Computed values

| Compound | Symmetry | Case | Method | Result |
|---|---|---|---|---|
| SnSi6C3Ge4 | Cm, monoclinic | - | PET-OMat-S (machine-learned potential) | volume 16.8 Å³/atom |
| NiPtAu2Ag4 | Pm, monoclinic | +3% (001) biaxial strain, out-of-plane dimension fixed | CHGNet 0.3.0 (machine-learned potential) | energy relative to the unstrained cell 19.05 meV/atom; mean in-plane stress, positive in tension 5.181 GPa |
| Nb2CrMn3Ru6 | C2/m | - | PET-OMat-S (machine-learned potential) | formation energy -0.05 eV/atom |
| Ta7V | Pmmm, orthorhombic | biaxial ε_∥ = -1.6%, (100) plane | DFT-r2SCAN | longest distance from V to its first shell of neighbours 2.828 Å; strain normal to the (100) plane 1.939 % |